First-principles data

m-zirconium(IV) oxide, magnesium-yttrium pair (Mg_Zr–Y_Zr), charge 0, spin 1/2, about C1 symmetry, nucleus: Zr with 7 O at 2.06 to 2.32 Å, 2.32 Å from the atom with the most spin by DD-PBE0 on HSE06 geometries (remark: the isotropic part is numerically unsure by about 3 MHz; the isotropic part lacks core polarization) → isotropic ⁹¹Zr HFCC 3.70 MHz